Calculated properties

Calculations on a Ga atom (bonded to 3 O and 1 H; to 4 O without the defect; 1.73 Å from the defect) at an O vacancy holding one H (charge -1; as H on metal; the missing O was bonded to 1 In and 2 Ga; nearest metals Ga at 1.7 Å, Ga at 1.8 Å, In at 2.5 Å, Ga at 3.4 Å and Zn at 3.4 Å) in amorphous InGaZnO4 cooled from the melt at 270 K/ps with HSE06 on r2SCAN geometries (remark: such values missed their lab check; a learned potential made the glass; metals trap two of the electrons, and in HSE06 such forms are almost never as stable as charge +1; includes a lasting rearrangement of the glass) yield a quadrupole interaction constant C_Q of the ⁷¹Ga nucleus of 30.4 MHz.